First-principles data

With diffusion Monte Carlo on cohesion (with LDA's fixed nodes, against r2SCAN), we obtain for MgSi2B12 (Cmc2_1, orthorhombic) a diffusion Monte Carlo correction to the cohesive energy of -0.16 eV atom⁻¹. Calculations on CaSi2B2O8 (P-1, triclinic) with diffusion Monte Carlo on cohesion (with LDA's fixed nodes, against r2SCAN) yield a diffusion Monte Carlo correction to the cohesive energy of -0.01 eV atom⁻¹. Calculations on NaBrO3 (R3c) with diffusion Monte Carlo on cohesion (with LDA's fixed nodes, against r2SCAN) yield a diffusion Monte Carlo correction to the cohesive energy of -0.14 eV atom⁻¹. With diffusion Monte Carlo on cohesion (with LDA's fixed nodes, against r2SCAN), we obtain for ScMgCCl (P6_3mc, hexagonal) a diffusion Monte Carlo correction to the cohesive energy of -0.12 eV atom⁻¹.